First-principles data

Formula & Symmetry & Theory & Result \\
\hline
Ba7AgSb2O2 & I4/mmm & r2SCAN+rVV10 & states at Fermi level with spin-orbit coupling 0.16 per eV per atom \\
Y2VPt9 & P4/mmm & r2SCAN & states at Fermi level with spin-orbit coupling 0.68 per eV per atom; cohesive energy with spin-orbit coupling 5.76 eV/atom \\